Formula, Case, Theory, Remark, r(C-H) [Å], Length of the C–C bond [Å], r(C-Zn) [Å], Height z (z = 0 at the top heavy atom of the adsorbate-free surface) [Å]
amorphous InGaZnO4 with 6.9 OH per nm², "C atom (in C2H5Zn; bonded to 2 H, C and Zn) of the adsorbed product of the step O-H* + ZnEt2 → O-ZnEt* + C2H6, coverage 0.86 per nm²", r²SCAN+rVV10, "one small patch, and a learned potential made the glass; the surface is metastable, as it has a lower form; the product may have lower forms", 1.09, 1.53, 1.93, 2.8